Computed values

| Formula | Space group | Case | Theory | Remark | Phonon thermal conductivity at 300 K with the defect's mass mismatch but unchanged force constants [W/mK] |
|---|---|---|---|---|---|
| 4H-SiC | P6_3mc, no. 186 | carbon-site molybdenum, 4H polytype, hexagonal (h) C site, charge +2, Mo relaxed off the site, like an interstitial beside a vacancy, no free-carrier scattering, 1e20 defects/cm³, averaged over directions | r²SCAN + T-matrix and Boltzmann transport | this method missed its lab check on dopants that give free carriers | 173 |